Calculated properties

Task: estimate the HSE06@PBE result for the CdPbSTe(11-20) surface (R3m, no. 160) (6.3 Å film).
Answer: VBM depth below vacuum 5.45 eV

Q: What does PBEsol give for the hexagonal TiB2(11-20) surface (6.0 Å film)?
A: The γ_surf is 4.39 J m⁻².

Task: estimate the r2SCAN result for a neutral vacancy on the H sublattice in Na2H (P-3m1, no. 164) (27-atom cell).
Answer: average outward breathing displacement of the defect's nearest neighbours 0.059 angstrom and maximum displacement of a host atom from its unrelaxed position 0.060 angstrom

Task: estimate the PET-MAD-S 1.6 (machine-learned potential) result for a neutral Sc vacancy (6-fold site) in Sr2Sc2CAs2 (P-6m2) (28-atom cell, from the pure elements).
Answer: E_f 4.45 eV

Q: What does PBE give for the HfOs2(10-10) surface (P6_3/mmc, no. 194) (9.0 Å film)?
A: The work function φ is 4.15 eV.

Task: estimate the PBEsol result for the (100) surface of Pb2SSe (Pmn21) (8.6 Å film).
Answer: γ_surf 0.33 J m⁻²

Task: estimate the PBEsol result for a Pb dopant on an Ag site in alpha′-Ag3In (1 in 24).
Answer: average DOS within approximately ±0.4 eV of the Fermi level 0.294 states/eV per atom

Q: What does PBEsol give for CaBe2Ge2 (P4/nmm, no. 129)?
A: The average DOS within approximately ±0.2 eV of the Fermi level is 0.166 states/eV per atom.

Q: What does r2SCAN give for the CoNiB2(010) surface (Amm2, no. 38) (5.7 Å film)?
A: The average DOS within approximately ±0.2 eV of the Fermi level is 0.617 states/eV per atom.

Task: estimate the MACE-MPA-0 (machine-learned potential) result for the CoNi(001) surface (Pmmn, no. 59) (4.3 Å film).
Answer: γ_surf 3.03 J m⁻²

Q: What does r2SCAN+D3(BJ) give for a two-dimensional (2D) nanosheet of CrSiTe3 (R-3, no. 148) (1 layer)?
A: The electron affinity χ is 4.44 eV.

In experiments on unstrained WS2 (2H, P63/mmc), the band gap is 1.35 eV (single crystal, 300 K, indirect, optical absorption).
Task: estimate the HSE06 result for 2H-WS2 (P6_3/mmc, no. 194) (under +4.5% of biaxial strain in the (0001) plane).
Answer: calculated widest DOS gap near the Fermi level EF 0.789 eV and calculated occupied-unoccupied gap 0.789 eV

Q: What does PBEsol give for neutral antisite Zn on the Pb sublattice in RuPdZnPb (P4mm, no. 99) (32-atom cell, from the pure elements)?
A: The E_f is -0.79 eV.

Task: estimate the PBE result for K4AgAuBi2 (C2/m).
Answer: atomic volume 36.7 Å³ per atom

Task: estimate the optB88-vdW result for a two-dimensional (2D) nanosheet of HfSSe (P3m1, no. 156) (1 layer).
Answer: VBM depth below vacuum 6.04 eV

Task: estimate the PBE result for the ordered InP0.8As0.2(100) surface (Imm2, no. 44) (4.2 Å film).
Answer: VBM depth below vacuum 5.33 eV

Q: What does PBE give for a thin (11-20)-oriented layer of CaAl2Si2 (about 8 Å thick, with Y for the outermost Ca)?
A: The average DOS within approximately ±0.2 eV of the Fermi level is 0.480 states/eV per atom.

Task: estimate the TPSS result for Zr2CN (P4/mmm).
Answer: average DOS within approximately ±0.4 eV of the Fermi level 0.259 states/eV per atom

Q: What does rev-vdW-DF2 give for an Au dopant on a Ge site in GeSb2Te4 (R3m, no. 160) (1 in 4)?
A: The unit-cell edge length a is 4.258 angstrom and the relative variation of the volume per atom is -1.944 %.

Q: What does PBEsol give for a K dopant on a Ba site in BaTe2O6 (P2_1/m, no. 11) (1 in 4) (remark: doubtful: it relaxed to a cell whose proportions differ from the given one's by over 8%)?
A: The total magnetic moment per cell is 0.951 μ_B and the largest atomic spin magnetic moment is 0.052 μ_B.

Q: What does r2SCAN give for a Ga dopant on a Ge site (next to 4 Ge) in ordered Sn0.25Ge0.75 (P3m1, no. 156) (1 in 27)?
A: The unit-cell edge length a is 4.148 angstrom, the cell parameter along the c axis is 6.910 angstrom, the average of the 4 shortest interatomic distances from the doping site is 2.483 angstrom and the relative variation of the volume per atom is -0.280 %.

Q: What does WC give for La4Sn2Pb (I-42d, no. 122)?
A: The atomic volume is 33.0 Å³ per atom.

Task: estimate the MACE-MPA-0 (machine-learned potential) result for neutral antisite Sc on the Re sublattice in ScTaReZn (F-43m, no. 216) (32-atom cell, from the pure elements).
Answer: E_f 1.50 eV

In experiments on GaS (P63/mmc), the ionisation energy is 6.5 eV.
Task: estimate the optB88-vdW result for a sheet of β-GaS (P63/mmc) (3 layers).
Answer: VBM depth below vacuum 5.91 eV

Q: What does PBEsol+D3 give for an O dopant on a N site (site 2 of 6) in InAl5N6 (P3m1, no. 156) (16.7% O) (remark: doubtful)?
A: The total magnetic moment per cell is 0.090 μ_B and the largest atomic spin magnetic moment is 0.010 μ_B.

Task: estimate the rev-vdW-DF2 result for a neutral Sb-on-Te antisite (site 4 of 5) in AlSb2BiTe5 (P3m1) (36-atom cell, from the pure elements).
Answer: E_f 0.22 eV

Q: What does r2SCAN give for a neutral vacancy on the O sublattice (site 1 of 3) in ordered Hf0.25Ti0.75O2 (C222, no. 21) (36-atom cell)?
A: The total magnetic moment per cell is 0.001 μ_B and the largest atomic spin magnetic moment is 0.002 μ_B.

Task: estimate the MACE-MPA-0 (machine-learned potential) result for Ta2VCN2 (Amm2, no. 38).
Answer: formation energy from the elements -0.70 eV atom⁻¹

Q: What does PBE give for the ordered Ga0.5Al0.5Sb(010) surface (Cm, no. 8) (5.6 Å film) (remark: doubtful)?
A: The average DOS within approximately ±0.2 eV of the Fermi level is 0.373 states/eV per atom.

Q: What does WC give for a Ga dopant on a Si site (site 2 of 2) in alpha-Si3N4 (1 in 12) (remark: doubtful: it includes the strain energy of another functional's geometry)?
A: The energy of substitution is 3.70 eV.

Task: estimate the BLYP result for TaC (P63/mmc).
Answer: average DOS within approximately ±0.4 eV of the Fermi level 0.378 states/eV per atom

Task: estimate the PBEsol result for the ordered Si0.5Ge0.25Sn0.25(010) surface (Cm, no. 8) (10.3 Å film).
Answer: work function φ 4.35 eV